Computed values

When CaAg2Se2 (P-3m1) is calculated with RPA@r²SCAN, the energy of formation is -1.0 eV per atom.
When LuCuP2 (P4/nmm) is calculated with HSE06, the energy of formation is -0.9 eV per atom.
When HfNiSi3 (Cmmm) is calculated with PET-OMat-S (machine-learned potential), the energy of formation is -0.5 eV per atom.
When ZrSn2S6 (P-31c) is calculated with r²SCAN+rVV10 (remark: doubtful: it includes the strain energy of another functional's geometry), the energy of formation is -0.9 eV per atom.